Computed values

| Formula | Symmetry | Method | Calculated band gap [eV] |
|---|---|---|---|
| Ge3 In1 Pd4 Y2 | P-4m2 | r2SCAN | 0.00 |